Simulation summary

RPBE at r2SCAN's lattice gives a N dopant on an O site next to a H interstitial in monoclinic InGaZnO4 (indium gallium zinc oxide) (P2/m) (Ga and Zn ordered in rows, charge 0, Cs symmetry) a distance H···O (to the nearest acceptor that the defect's H faces) of 2.033 Å and a bond length N-H (at the defect) of 1.020 Å. DFT-r2SCAN predicts that a Hf-site vacancy next to a H interstitial in monoclinic HfO2 (P21/c) (charge -1, at a 3-fold site of O, C1 symmetry, atom: the defect's H, with 1 O as neighbours) (remark: the structure may be metastable in r2SCAN; the structure changed as it relaxed) has a distance H···O (to the nearest acceptor that the O-H faces) of 2.23 Å, a distance O···O (to the nearest acceptor that the O-H faces) of 3.07 Å and an angle O-H···O (to the nearest acceptor that the O-H faces) of 143 degrees. DFT-r2SCAN gives a Ca dopant on an Al site next to a H interstitial in alpha-Al2O3 (charge 0, C1 symmetry, atom: the defect's H, with 1 O as neighbours) a distance H···O (to the nearest acceptor that the O-H faces) of 1.82 Å, a distance O···O (to the nearest acceptor that the O-H faces) of 2.57 Å and an angle O-H···O (to the nearest acceptor that the O-H faces) of 130 degrees.